formula & symmetry & system & method & calculated E$_P$ at the smallest direct gap [eV] \\
\hline
NbS$_2$ICl & No. 2 & gap: HSE06, wavelength: 1550, thickness: 500 & r²SCAN & 0.00 \\
ThTiBr$_4$Cl$_4$ & No. 5 & - & r²SCAN+rVV10 & 0.25 \\